Within r²SCAN, CeRuGeSi (P21/m) is found to have a nearest-neighbour Ru–Si distance of 2.35 angstrom, a nearest-neighbour Ru–Ge distance of 2.46 angstrom and a nearest-neighbour Ce–Si distance of 3.00 angstrom. Within r²SCAN, Li2Ti6O13 (C2/m) is found to have a conduction-band effective mass of 9.80 m_e. Within r²SCAN, Li3CuU2S6 (P-1) is found to have a spontaneous magnetization of 0.19 T and a spin polarization of the density of states at the Fermi level of 100 %. Li2HfBr6 (P-31c) was studied in r2SCAN+rVV10, where its theoretical VBM–CBM gap equals 3.6 eV. Within r2SCAN+rVV10, Ca2As (Fm-3m) is found to have an avg. Bader charge (Ca) of 1.29 e and an avg. Bader charge (As) of -2.58 e. Mg4IrPt3 (P4/mmm) was studied in r²SCAN, where its ε2 at 0.5 eV excluding the intraband (Drude) term equals 56, its ε2 at 0.75 eV excluding the intraband (Drude) term equals 50, its ε2 at 1 eV excluding the intraband (Drude) term equals 44, its ε2 at 1.25 eV excluding the intraband (Drude) term equals 36, its ε2 at 1.5 eV excluding the intraband (Drude) term equals 29 and its ε2 at 2 eV excluding the intraband (Drude) term equals 18. Sr2ReO3N (Cmcm) was studied in r²SCAN, where its E_form equals -2.2 eV atom⁻¹. C4H10Cl2GaN (P21/c) was studied in r2SCAN+rVV10, where its magnitude of the Ga quadrupole coupling constant equals 14.6 MHz and its highest nuclear quadrupole resonance frequency of gallium equals 8.26 MHz. Within r²SCAN, Hf2VZn (P4/mmm) is found to have an avg. Bader charge (Hf) of 0.82 e, an avg. Bader charge (V) of -0.51 e and an avg. Bader charge (Zn) of -1.14 e. CsHSeO4 (P21/c) was studied in r²SCAN, where its hull distance equals 0.0 meV per atom, its cohesive energy (E_coh) equals 3.62 eV atom⁻¹ and its theoretical density equals 3.72 g/cm^3. Within r²SCAN, In3Se2S2 (C2/m) is found to have a cell volume per atom of 24 Å^3/atom. Ca2P2O7 (C2/m) was studied in r2SCAN shifted to the HSE06 gap, where its lowest photon energy with direct absorption coefficient α_dir ≥ 1 μm⁻¹ equals 7.83 eV, its theoretical absorption onset energy minus bandgap equals 0.66 eV, its lowest photon energy with direct absorption coefficient α_dir ≥ 10 μm⁻¹ equals 8.68 eV, its optical absorption coefficient for vertical transitions at a wavelength of 589 nm equals 0.00 per μm and its ideal solar cell efficiency for a 0.5 μm thick absorber with direct absorption only equals 0.0 %. Within r²SCAN, SrY2Ga6 (P6/mmm) is found to have a L* (CIELAB colour) of 72, a colour parameter a* of 7, a CIELAB yellow-blue coordinate b* of 7 and a CIELAB chroma C* of 9. MgPdPtIn (F-43m) was studied in r²SCAN, where its ε2 at 0.5 eV excluding the intraband (Drude) term equals 61, its ε2 at 0.75 eV excluding the intraband (Drude) term equals 19, its ε2 at 1 eV excluding the intraband (Drude) term equals 6.8, its ε2 at 1.25 eV excluding the intraband (Drude) term equals 3.4, its ε2 at 1.5 eV excluding the intraband (Drude) term equals 3.0 and its ε2 at 2 eV excluding the intraband (Drude) term equals 4.8. IrAuB (Fddd) was studied in r²SCAN, where its avg. Bader charge (Ir) equals -0.30 e, its avg. Bader charge (Au) equals 0.01 e and its avg. Bader charge (B) equals 0.29 e. AcOsAl4Si2 (P4/mmm) was studied in r²SCAN, where its density of states at the Fermi energy equals 0.35 per eV per atom. ScCuAu4 (P4/mmm) was studied in r²SCAN, where its electric field gradient Vzz at Sc equals -0.15 ×10²¹ V/m², its η of the EFG at Sc equals 0.00, its magnitude of the Sc quadrupole coupling constant equals 0.786 MHz, its highest nuclear quadrupole resonance frequency of scandium equals 0.168 MHz, its electric field gradient Vzz at Cu equals -0.69 ×10²¹ V/m² and its η of the EFG at Cu equals 0.00. C14H22Cl4N2NiO10 (P-1) was studied in r2SCAN+rVV10, where its avg. Bader charge (N) equals -1.32 e, its avg. Bader charge (H) equals 0.28 e, its avg. Bader charge (Ni) equals 1.40 e, its avg. Bader charge (C) equals 0.61 e, its avg. Bader charge (O) equals -1.26 e and its avg. Bader charge (Cl) equals -0.22 e. LiFe(SeO4)Cl (P21/m) was studied in r2SCAN+U shifted to the HSE06 gap, where its lowest photon energy with direct absorption coefficient α_dir ≥ 1 μm⁻¹ equals 3.60 eV, its theoretical absorption onset energy minus bandgap equals 0.26 eV, its lowest photon energy with direct absorption coefficient α_dir ≥ 10 μm⁻¹ equals 5.21 eV, its optical absorption coefficient for vertical transitions at a wavelength of 589 nm equals 0.00 per μm and its ideal solar cell efficiency for a 0.5 μm thick absorber with direct absorption only equals 1.0 %. Within r2SCAN+rVV10, Sb2TeCl (R-3m) is found to have an avg. Bader charge (Sb) of 0.51 e, an avg. Bader charge (Te) of -0.39 e and an avg. Bader charge (Cl) of -0.63 e. NaPuMoO4(SO4) (I-4) was studied in r²SCAN, where its conduction-band effective mass equals 3.90 m_e. Within r²SCAN, SrMg9Pt2 (I41/amd) is found to have an ε′(633 nm) of -15 and an ε″(633 nm) of 13. Within r²SCAN, CePtH5 (Imm2) is found to have an electron effective mass along [100] of 0.55 m_e, an electron effective mass along the b axis of 0.63 m_e and a conduction-band effective mass along c of 2.0 m_e. Within r²SCAN, Y4CuAg2Zn (R-3m) is found to have a η of the EFG at Zn of 0.00, a magnitude of the Zn quadrupole coupling constant of 1.56 MHz and a highest nuclear quadrupole resonance frequency of zinc of 0.468 MHz. RbK2AlP2 (Ibam) was studied in r2SCAN+rVV10 shifted to the HSE06 gap, where its theoretical absorption onset energy minus bandgap equals 0.51 eV, its lowest photon energy with direct absorption coefficient α_dir ≥ 10 μm⁻¹ equals 2.35 eV, its optical absorption coefficient for vertical transitions at a wavelength of 589 nm equals 5.0 per μm and its ideal solar cell efficiency for a 0.5 μm thick absorber with direct absorption only equals 17.0 %. RuMo2Se4 (P-1) was studied in r2SCAN shifted to the HSE06 gap, where its theoretical absorption onset energy minus bandgap equals 0.01 eV, its lowest photon energy with direct absorption coefficient α_dir ≥ 10 μm⁻¹ equals 1.43 eV, its optical absorption coefficient for vertical transitions at a wavelength of 589 nm equals 28 per μm and its ideal solar cell efficiency for a 0.5 μm thick absorber with direct absorption only equals 29.7 %. Within r2SCAN+rVV10 shifted to the HSE06 gap, YBiTe3 (P21/m) is found to have a theoretical absorption onset energy minus bandgap of 0.26 eV, a lowest photon energy with direct absorption coefficient α_dir ≥ 10 μm⁻¹ of 2.04 eV, an optical absorption coefficient for vertical transitions at a wavelength of 589 nm of 12 per μm and an ideal solar cell efficiency for a 0.5 μm thick absorber with direct absorption only of 23.1 %. KNa2SbSe4 (I-42m) was studied in r2SCAN+rVV10, where its hull distance equals 13 meV per atom, its cohesive energy (E_coh) equals 3.02 eV atom⁻¹, its theoretical density equals 3.58 g/cm^3 and its E_form (SOC) equals -0.916 eV atom⁻¹. Within r2SCAN+rVV10, Na6SrBr8 (Fm-3m) is found to have an E_form of -1.9 eV atom⁻¹. Within r²SCAN, Mg2Zn2In3 (Cmmm) is found to have an intensity reflection coefficient at 450 nm of 83 %, an intensity reflection coefficient at 550 nm of 84 %, an intensity reflection coefficient at 633 nm of 83 % and an intensity reflection coefficient at 650 nm of 83 %. Within r²SCAN, LaZn11Ge (C2/m) is found to have an ε2 at 3 eV excluding the intraband (Drude) term of 14 and an ε2 at 5 eV excluding the intraband (Drude) term of 5.0. CaVO2 (R-3m) was studied in r2SCAN+U, where its magnetization M equals 0.0 μ_B/atom.